Calculated properties

bare, unpassivated (1̄11) surface of the monoclinic polymorph of HfO₂, F atom (bonded to Hf of the surface) of reacted MoF6 (split into F5Mo (on Hf and O) and F (on Hf)), surface coverage 0.76 nm⁻²
functional: r2SCAN on r2SCAN+rVV10 geometries
remark: other products may be lower
ground-state partial charge on F from Bader analysis: -0.76 e
Bader atomic charge q(F) in the core-hole final state, hole charge counted: -0.01 e
Bader electron gain ΔN of the adsorbate in response to core ionization (overestimates the transferred charge): 0.19

rhombohedral YOF [R-3m], N on F's site
functional: HSE06
remark: a further charge may be stable; the carriers may be the host's own; a charge may not be stable
maximum stable charge state, q_max: 4 e